MACE-MPA-0 (machine-learned potential) run on TiNbMoSi6 in P2, +2.25% biaxial strain in the (001) plane finished: E_strained − E_unstrained = 21.10 meV per atom, mean in-plane stress σ_∥ (positive = tensile) = 10.12 GPa